First-principles data

formula; symmetry; case; theory; remark; mean electron effective mass [m_e]
RbCrTe2O8; P-3, #147; -; DFT (r2SCAN); -; 0.61
Mg2MnSe3; Imm2, #44; at 1 GPa; DFT-PBEsol; -; 1.76
Zr2TiS3Se3; R3; -; vdW-DF3-opt2; doubtful: the gap is so narrow that the bands may be inverted; 0.60
CsHgScF6; P312, #149; -; hybrid DFT (HSE06); -; 0.89
Mg2HgZnS4; I-42m; +2.25% shear strain between [100] and [001]; DFT (r2SCAN); -; 0.22
C6Br6; P21/c; -; r2SCAN+D4+SOC; -; 0.66
C4H12Br6O4Ta2; P-1, #2; at 1 GPa; r2SCAN+D3(BJ); doubtful; 6.62
C4H8N10S8; P-1; -; r2SCAN+D3(BJ); doubtful; 1.91